First-principles data

optPBE-vdW run on delta-Pd2Al3 (P-3m1) finished: enthalpy of formation = -0.8 eV/atom
r²SCAN run on Mn4Al4Si3Ge (I4mm) finished: enthalpy of formation = -0.3 eV/atom
LDA run on ScAgTiS4 (Imma) (remark: doubtful: it includes the strain energy of another functional's geometry) finished: enthalpy of formation = -1.4 eV/atom
mBEEF run on ordered Hf0.75Ti0.25N (P4/mmm) finished: enthalpy of formation = -1.8 eV/atom
LDA run on LiSc2NbO6 (R3) finished: enthalpy of formation = -3.5 eV/atom
PET-OMat-S (machine-learned potential) run on Ge5Si3 (P-43m) finished: enthalpy of formation = 0.0 eV/atom
PBEsol run on BeSiP2 (I-42d) finished: enthalpy of formation = -0.4 eV/atom
LDA run on Ba2ZnO2ClBr (I4mm) (remark: doubtful: it includes the strain energy of another functional's geometry) finished: enthalpy of formation = -2.5 eV/atom
r²SCAN run on Cd2Zn3SSe4 (Cm) finished: enthalpy of formation = -0.8 eV/atom
HSE06 run on TiGeN2O (Cc) finished: enthalpy of formation = -1.2 eV/atom
r²SCAN run on Nb2V4N3 (C2) finished: enthalpy of formation = -1.0 eV/atom
rev-vdW-DF2 run on Ti3Pd (I4/mmm) finished: enthalpy of formation = -0.2 eV/atom